DFT results

Q: What does PET-OMAD-S (machine-learned potential) give for ordered Hg0.25Zn0.75Se0.5Te0.5 [P3m1] (-1.5% biaxial strain in the (0001) plane)?
A: The energy difference ΔE with respect to the unstrained lattice is 3.446 meV/atom and the mean in-plane stress (negative in compression) is -1.393 GPa.

Q: What does GGA-PBEsol give for niobium monophosphide [I4_1md] (-2.4% biaxial strain in the (100) plane)?
A: The energy difference ΔE with respect to the unstrained lattice is 18.48 meV/atom and the mean in-plane stress (negative in compression) is -8.160 GPa.

Q: What does PET-MAD-S 1.6 (machine-learned potential) give for MoGeSi [Pnma] (+2.4% biaxial strain in the (001) plane, other dimensions held)?
A: The energy difference ΔE with respect to the unstrained lattice is 22.94 meV/atom and the mean in-plane stress (negative in compression) is 9.658 GPa.

Task: estimate the PET-OMat-S+D3(BJ) (machine-learned potential) result for K2PtC2 [P-3m1] (-2% biaxial strain in the (0001) plane).
Answer: energy difference ΔE with respect to the unstrained lattice 3.964 meV/atom and mean in-plane stress (negative in compression) -1.412 GPa

Task: estimate the rev-vdW-DF2 result for SnPbSeTe [P4/mmm] (-1.5% uniaxial strain along [001]).
Answer: energy difference ΔE with respect to the unstrained lattice 2.678 meV/atom and uniaxial stress (tension positive) -1.832 GPa

Q: What does PET-OMat-S (machine-learned potential) give for lanthanum oxytelluride [I4/mmm] (+1% biaxial strain in the (001) plane)?
A: The energy difference ΔE with respect to the unstrained lattice is 2.499 meV/atom and the mean in-plane stress (negative in compression) is 1.892 GPa.

Task: estimate the MACE-MPA-0 (machine-learned potential) result for IrPtCu9Al [Imm2] (-4.5% biaxial strain in the (001) plane).
Answer: energy difference ΔE with respect to the unstrained lattice 23.91 meV/atom and mean in-plane stress (negative in compression) -7.949 GPa

Q: What does non-SCC DFTB (tight binding) give for C2Si [P3m1] (-1.2% biaxial strain in the (0001) plane)?
A: The energy difference ΔE with respect to the unstrained lattice is 5.343 meV/atom and the mean in-plane stress (negative in compression) is -7.947 GPa.

Task: estimate the PBEsol+D3(BJ) result for ordered Sn0.5Ge0.5O2 [Cmmm] (+2% biaxial strain in the (001) plane).
Answer: energy difference ΔE with respect to the unstrained lattice 8.135 meV/atom and mean in-plane stress (negative in compression) 5.694 GPa

Q: What does MACE-MPA-0 (machine-learned potential) give for double perovskite Cs2AgInF6 [Fm-3m] (+1.5% uniaxial strain along [001])?
A: The energy difference ΔE with respect to the unstrained lattice is 0.220 meV/atom and the uniaxial stress (tension positive) is 0.230 GPa.

Q: What does GGA-PBEsol give for Cu5NiSn2 [Pmm2] (+2.4% uniaxial strain along [001]) (remark: doubtful)?
A: The energy difference ΔE with respect to the unstrained lattice is 2.190 meV/atom.

Q: What does MEAM (force field) give for MnFe [P4/mmm] (-3% biaxial strain in the (100) plane)?
A: The energy difference ΔE with respect to the unstrained lattice is 16.37 meV/atom and the mean in-plane stress (negative in compression) is -7.305 GPa.

Q: What does PET-OMat-S+D3(BJ) (machine-learned potential) give for ordered Sc0.4In0.2Al0.4N [R-3m] (+1.5% shear strain between [11-20] and [1-100])?
A: The energy difference ΔE with respect to the unstrained lattice is 1.082 meV/atom and the shear stress τ is 2.235 GPa.

Task: estimate the SevenNet-l3i5 (machine-learned potential) result for InFe3O6 [R3] (-1% biaxial strain in the (0001) plane).
Answer: energy difference ΔE with respect to the unstrained lattice 2.175 meV/atom and mean in-plane stress (negative in compression) -3.128 GPa

Task: estimate the PET-OMat-S (machine-learned potential) result for TaMoCo6 [P-6m2] (-1.5% biaxial strain in the (0001) plane).
Answer: energy difference ΔE with respect to the unstrained lattice 8.517 meV/atom and mean in-plane stress (negative in compression) -7.940 GPa

Q: What does PET-OMat-S (machine-learned potential) give for TiHf2O6 [C222] (+1.2% shear strain between [100] and [010])?
A: The energy difference ΔE with respect to the unstrained lattice is 0.181 meV/atom and the shear stress τ is 0.206 GPa.

Q: What does MEAM (force field) give for Fe2Ni [C2/m] (+0.5% biaxial strain in the (001) plane)?
A: The energy difference ΔE with respect to the unstrained lattice is 0.360 meV/atom and the mean in-plane stress (negative in compression) is 0.985 GPa.

Task: estimate the MACE-MPA-0 (machine-learned potential) result for HfTi2IrSi4 [Pm] (+2.4% biaxial strain in the (001) plane, other dimensions held).
Answer: energy difference ΔE with respect to the unstrained lattice 15.71 meV/atom and mean in-plane stress (negative in compression) 6.564 GPa

Q: What does GGA-PBEsol give for beta-gallia (-1.5% biaxial strain in the (010) plane)?
A: The energy difference ΔE with respect to the unstrained lattice is 5.526 meV/atom and the mean in-plane stress (negative in compression) is -5.325 GPa.

Q: What does MACE-MPA-0 (machine-learned potential) give for Hf4Zr3N7 [R-3m] (+1% uniaxial strain along [0001], other dimensions held)?
A: The energy difference ΔE with respect to the unstrained lattice is 1.424 meV/atom and the uniaxial stress (tension positive) is 3.797 GPa.

Q: What does r²SCAN give for lanarkite (Pb2SO5) (+2% biaxial strain in the (001) plane, other dimensions held)?
A: The energy difference ΔE with respect to the unstrained lattice is 3.381 meV/atom and the mean in-plane stress (negative in compression) is 2.043 GPa.

Task: estimate the GGA-PBEsol result for a nanosheet of MoSSe (+1% biaxial strain in its plane).
Answer: energy difference ΔE with respect to the unstrained lattice 2.527 meV/atom and avg. in-plane σ2D (tension > 0) 1.507 N/m

Task: estimate the PET-OMAD-S (machine-learned potential) result for Ag2CuSn [Pmm2] (+1.6% biaxial strain in the (001) plane).
Answer: energy difference ΔE with respect to the unstrained lattice 2.813 meV/atom and mean in-plane stress (negative in compression) 1.587 GPa

Q: What does RPBE give for ordered Ga0.5Al0.5Bi [P-4m2] (+2% uniaxial strain along [001])?
A: The energy difference ΔE with respect to the unstrained lattice is 1.572 meV/atom and the uniaxial stress (tension positive) is 0.730 GPa.

Q: What does rev-vdW-DF2 give for ZnSnO3 [R3m] (+2.4% biaxial strain in the (0001) plane)?
A: The energy difference ΔE with respect to the unstrained lattice is 7.499 meV/atom and the mean in-plane stress (negative in compression) is 4.317 GPa.

Q: What does RPBE give for ordered Al0.75In0.25 [I4/mmm] (+1% biaxial strain in the (001) plane) (remark: doubtful: the k-mesh, or the interpolation on it, may be too coarse)?
A: The energy difference ΔE with respect to the unstrained lattice is 0.727 meV/atom and the mean in-plane stress (negative in compression) is 0.292 GPa.

Q: What does r²SCAN give for MgZn5O6 [P3m1] (+1% uniaxial strain along [1-100])?
A: The energy difference ΔE with respect to the unstrained lattice is 0.385 meV/atom and the uniaxial stress (tension positive) is 1.224 GPa.

Task: estimate the GGA-PBEsol result for Sr3ZrHf2O9 [P4/mmm] (-1.5% biaxial strain in the (001) plane).
Answer: energy difference ΔE with respect to the unstrained lattice 8.312 meV/atom and mean in-plane stress (negative in compression) -6.545 GPa

Q: What does CHGNet 0.3.0 (machine-learned potential) give for a nanosheet of NbMoTe4 (+2% biaxial strain in its plane)?
A: The energy difference ΔE with respect to the unstrained lattice is 5.800 meV/atom and the avg. in-plane σ2D (tension > 0) is 0.987 N/m.

Q: What does PET-MAD-S 1.6+D3(BJ) (machine-learned potential) give for CdGeI4 [Pm] (-2.25% uniaxial strain along [010])?
A: The energy difference ΔE with respect to the unstrained lattice is 2.211 meV/atom and the uniaxial stress (tension positive) is -0.900 GPa.

Q: What does r²SCAN+D3(BJ) give for ordered AlP0.5As0.5 [R3m] (-1.5% uniaxial strain along [1-100], other dimensions held)?
A: The energy difference ΔE with respect to the unstrained lattice is 2.486 meV/atom and the uniaxial stress (tension positive) is -2.464 GPa.

Task: estimate the PET-OMat-S (machine-learned potential) result for ordered Ge0.5Si0.5O2 [C222_1] (-1% uniaxial strain along [001]).
Answer: energy difference ΔE with respect to the unstrained lattice 0.203 meV/atom and uniaxial stress (tension positive) -0.409 GPa